Simulation summary

Li3NbO4 (space group P2/c, monoclinic), Vac_{Nb} center by HSE06 => (0/+1) donor level above the valence band 1.36 eV, (0/+1) donor level below the conduction band 4.12 eV, (-1/0) acceptor level above the valence band 1.95 eV, (-1/0) acceptor level below the conduction band 3.53 eV, (-2/-1) double acceptor level above the valence band 2.39 eV, (-2/-1) double acceptor level below the conduction band 3.09 eV
fergusonite LaNbO4, La_{Nb} center by HSE06 (remark: further charges may be stable) => (0/+2) transition level above the valence band 1.11 eV, (0/+2) transition level below the conduction band 4.26 eV, (-2/0) transition level above the valence band 1.18 eV, (-2/0) transition level below the conduction band 4.19 eV
wurtzite GaN (space group P63mc), Ca on Ga's site next to P on N's site by HSE06 (remark: Ca_Ga–P_N can rearrange into a lower defect) => (0/+1) donor level above the valence band 1.03 eV, (0/+1) donor level below the conduction band 2.17 eV, (-1/0) acceptor level above the valence band 1.10 eV, (-1/0) acceptor level below the conduction band 2.10 eV
o-HfO2 (space group Pca21, orthorhombic), nearest-neighbor O_{i}–F_{O} pair by r2SCAN (remark: F_O–O_i(-1) has rearranged away from the named sites; the host may rearrange around F_O–O_i(-3)) => (-3/-1) transition level above the valence band 4.66 eV
anatase (TiO2), Ca_{Ti} center by DD-RSH-CAM => (-1/+2) transition level above the valence band 1.50 eV, (-1/+2) transition level below the conduction band 3.14 eV, (-2/-1) double acceptor level above the valence band 1.98 eV, (-2/-1) double acceptor level below the conduction band 2.67 eV
KHfS2F (space group P21/m), S on F's site by HSE06 => (+1/+3) transition level above the valence band 0.25 eV, (+1/+3) transition level below the conduction band 2.50 eV, (-1/+1) transition level above the valence band 1.77 eV, (-1/+1) transition level below the conduction band 0.97 eV
wurtz-stannite AgCd2GaS4, Vac_{Ga} center by HSE06 (remark: further charges may be stable) => (+1/+3) transition level above the valence band 0.36 eV, (+1/+3) transition level below the conduction band 1.86 eV, (-1/+1) transition level above the valence band 1.16 eV, (-1/+1) transition level below the conduction band 1.06 eV, (-3/-1) transition level above the valence band 1.98 eV, (-3/-1) transition level below the conduction band 0.25 eV
SiO2 (space group I-42d, tetragonal), H_{i} center by HSE06 => (0/+1) donor level above the valence band 5.02 eV, (0/+1) donor level below the conduction band 2.69 eV, (-1/0) acceptor level above the valence band 5.05 eV, (-1/0) acceptor level below the conduction band 2.66 eV
La3ZnGaSe7 (space group P63, hexagonal), Ga_{Zn} center by DD-RSH-CAM => (0/+1) donor level above the valence band 1.33 eV, (0/+1) donor level below the conduction band 1.36 eV, (-1/0) acceptor level above the valence band 1.62 eV, (-1/0) acceptor level below the conduction band 1.07 eV
Sr2CaMoO6 (space group P21/c, monoclinic), Vac_{Mo} center by r2SCAN with HSE06 band edges => (-1/0) acceptor level above the valence band 2.18 eV, (-1/0) acceptor level below the conduction band 1.60 eV, (-2/-1) double acceptor level above the valence band 2.22 eV, (-2/-1) double acceptor level below the conduction band 1.56 eV, (-4/-2) transition level above the valence band 3.10 eV, (-4/-2) transition level below the conduction band 0.69 eV
zircon-type BiVO4, Sn_{Bi} center by HSE06 => (-1/+1) transition level above the valence band 2.34 eV, (-1/+1) transition level below the conduction band 1.40 eV
MgCN2 (space group R-3m), S on N's site by HSE06 => (-3/-2) triple acceptor level above the valence band 4.90 eV, (-3/-2) triple acceptor level below the conduction band 0.18 eV
baddeleyite (ZrO2), nearest-neighbor N_{O}–Ge_{Zr} pair by r2SCAN (remark: Ge_Zr–N_O(+5) has rearranged away from the named sites) => (+4/+5) transition level above the valence band 0.10 eV
Ba3Ir(CN)3 (space group P63/m, hexagonal), Vac_{Ir} center by DD-RSH-CAM => (+2/+3) triple donor level above the valence band 0.16 eV, (+2/+3) triple donor level below the conduction band 1.33 eV, (+1/+2) double donor level above the valence band 0.76 eV, (+1/+2) double donor level below the conduction band 0.73 eV
BaTb2S4 (space group Pnma, orthorhombic), H_{i} center by r2SCAN+rVV10 with HSE06 band edges (remark: 4f levels left out) => (-1/+1) transition level above the valence band 1.87 eV, (-1/+1) transition level below the conduction band 0.71 eV
Y3Au3Bi4 (space group I-43d, cubic), Au_{Y} center by HSE06 (remark: further charges may be stable) => (-1/0) acceptor level above the valence band 0.00 eV, (-1/0) acceptor level below the conduction band 0.74 eV, (-2/-1) double acceptor level above the valence band 0.03 eV, (-2/-1) double acceptor level below the conduction band 0.72 eV
Sr4Cu2O7 (space group P21/c, monoclinic), H_{i} center by HSE06 => (0/+1) donor level above the valence band 1.14 eV, (0/+1) donor level below the conduction band 1.03 eV
Ag2VO2(AsO4) (space group P-1, triclinic), As_{V} center by HSE06 => (0/+1) donor level above the valence band 0.37 eV, (0/+1) donor level below the conduction band 2.54 eV
CuPt-ordered In2AsP (space group R3m), C on As's site by r2SCAN+rVV10 with HSE06 band edges => (-1/0) acceptor level above the valence band 0.02 eV, (-1/0) acceptor level below the conduction band 0.81 eV
Ba2TiSnO6 (space group Fm-3m, cubic), Sn_{Ba} center by r2SCAN with HSE06 band edges (remark: further charges may be stable) => (0/+2) transition level above the valence band 1.57 eV, (0/+2) transition level below the conduction band 2.92 eV
CsPrS2 (space group R-3m), Cl on S's site by r2SCAN+rVV10 with HSE06 band edges (remark: further charges may be stable; 4f levels left out) => (0/+1) donor level above the valence band 2.96 eV, (0/+1) donor level below the conduction band 0.04 eV
LiMg2InSe4 (space group Pmn21), N on Se's site, site 2a at 0 0.83 0.12 by DD-RSH-CAM => (+2/+3) triple donor level above the valence band 0.59 eV, (+2/+3) triple donor level below the conduction band 3.32 eV, (-1/0) acceptor level above the valence band 1.72 eV, (-1/0) acceptor level below the conduction band 2.19 eV
Si2N2O (space group Cmc21), B on Si's site next to O on N's site by r2SCAN => (-2/0) transition level above the valence band 5.07 eV
wurtzite InP (space group P63mc), P on In's site by DD-RSH-CAM => (+1/+2) double donor level above the valence band 0.97 eV, (+1/+2) double donor level below the conduction band 0.57 eV, (0/+1) donor level above the valence band 1.01 eV, (0/+1) donor level below the conduction band 0.53 eV